DFT results

Task: estimate the DFT-r2SCAN result for ordered Zr₁.₇₅Ti₀.₂₅Co (C2/m, No. 12) (near configuration).
Answer: shortest Ti–Ti distance 2.937 Å

Task: estimate the SOGGA result for ordered Ta₀.₅Nb₀.₅W₂ (10-10) (P-3m1, No. 164) (thickness t = 11.7 Å).
Answer: E_vac − EF 4.22 eV